First-principles data

Crystal & Space group & System & Method & Result \\
\hline
NaBO2 & P21/c & - & SevenNet-0 (machine-learned potential) & shear modulus (Hill average) 19.14 GPa; Young's modulus (Hill average) 49.95 GPa; Poisson's ratio (Hill average) 0.305; longitudinal speed of sound in a polycrystal 5.817 km/s; transverse speed of sound in a polycrystal 3.082 km/s; elastic Debye temperature 430.1 K \\
monoclinic PtPd2NiSi4 & Pm & - & PET-OMat-S (machine-learned potential) & shear modulus (Hill average) 58.18 GPa; Young's modulus (Hill average) 154.9 GPa \\
trigonal Ti2Ta & P3m1 & - & EAM (force field) & shear modulus (Hill average) 42.42 GPa; Young's modulus (Hill average) 114.9 GPa; elastic constant C11 220.6 GPa; elastic constant C12 101.1 GPa; elastic constant C13 76.55 GPa; elastic constant C33 237.2 GPa \\
VNCl & Cmmm & - & PET-OMat-S (machine-learned potential) & shear modulus (Hill average) 66.81 GPa; Young's modulus (Hill average) 168.8 GPa \\
Mg2TiSiO6 & R3 & - & rigid-ion Morse (force field) & shear modulus (Hill average) 79.08 GPa; Young's modulus (Hill average) 206.5 GPa; elastic constant C11 347.5 GPa; elastic constant C12 148.1 GPa; elastic constant C13 80.40 GPa; elastic constant C33 299.1 GPa \\
trigonal CoMnTe2 & P-3m1 & - & PET-OMat-S (machine-learned potential) & shear modulus (Hill average) 29.49 GPa; Young's modulus (Hill average) 74.16 GPa; elastic constant C11 88.77 GPa; elastic constant C12 20.14 GPa; elastic constant C13 40.97 GPa; elastic constant C33 78.05 GPa \\
Ti2NbTaSi4 & Pmmm & - & PET-OMat-S (machine-learned potential) & shear modulus (Hill average) 56.74 GPa; Young's modulus (Hill average) 150.6 GPa \\
Cd2LaSbO6 & R-3 & - & MACE-MPA-0 (machine-learned potential) & shear modulus (Hill average) 56.21 GPa; Young's modulus (Hill average) 146.8 GPa; elastic constant C11 228.8 GPa; elastic constant C12 104.5 GPa; elastic constant C13 81.58 GPa; elastic constant C33 165.5 GPa \\
tetragonal Ta2W3CN4 & I4/mmm & - & PET-MAD-S 1.6 (machine-learned potential) & shear modulus (Hill average) 104.5 GPa; Young's modulus (Hill average) 282.0 GPa; elastic constant C11 594.9 GPa; elastic constant C12 331.1 GPa; elastic constant C13 204.4 GPa; elastic constant C33 328.6 GPa \\
hexagonal Y3SiF5 & P-62m & - & PET-MAD-S 1.6 (machine-learned potential) & shear modulus (Hill average) 24.59 GPa; Young's modulus (Hill average) 65.09 GPa; elastic constant C11 121.7 GPa; elastic constant C12 59.60 GPa; elastic constant C13 8.49 GPa; elastic constant C33 157.1 GPa \\
orthorhombic ordered NbW0.5Mo0.5 & Pmm2 & - & MACE-MPA-0 (machine-learned potential) & shear modulus (Hill average) 80.73 GPa; Young's modulus (Hill average) 219.4 GPa \\
B2 TiZn & Pm-3m & started as CsCl type & r2SCAN meta-GGA & shear modulus (Hill average) 55.02 GPa; Young's modulus (Hill average) 144.0 GPa; elastic constant C11 151.1 GPa; elastic constant C12 113.0 GPa; elastic constant C44 107.8 GPa; Poisson's ratio (Hill average) 0.309 \\